DFT results

PBE0@PBE gives the KMgSb (10-10) surface [No. 186] (film thickness 4.2 Å) an electron affinity of 2.11 eV. PBEsol predicts that the Si3CGe2 (11-20) surface [No. 156] (film thickness 9.1 Å) has a mean distance to the nearest neighbour of 2.145 Å, a distance between the film's outermost nuclei of 8.656 Å and a shortest distance between two atoms of 1.819 Å.